Computed values

Calculations on a (001)-oriented surface of tetragonal La2YMg2 (I4/mmm) with PBEsol yield a work function of 2.71 eV.

With r2SCAN, we obtain for Co2Si-type distrontium germanide a lattice thermal conductivity in its best direction at 600 K by the Boltzmann equation in r2SCAN of 0.75 W/(m K), a mean lattice thermal conductivity with one isotope of each element at 600 K by the Boltzmann equation in r2SCAN of 0.71 W/(m K), a share of the heat-carrying phonons' scattering that is by four-phonon collisions at 600 K by the Boltzmann equation in r2SCAN of 16.0 %, a free path beyond which half of the heat is carried at 600 K by the Boltzmann equation in r2SCAN of 5.0 nm, a lattice thermal conductivity along a at 600 K by the Boltzmann equation in r2SCAN of 0.69 W/(m K) and a lattice thermal conductivity along b at 600 K by the Boltzmann equation in r2SCAN of 0.70 W/(m K).

With r2SCAN, we obtain for MgZnO2 (Pmc21) a magnetic moment of 0.00 μB/atom.

Calculations on orthorhombic Al2SiSeS4 (Imm2) with r2SCAN yield a formation energy of -0.98 eV/atom.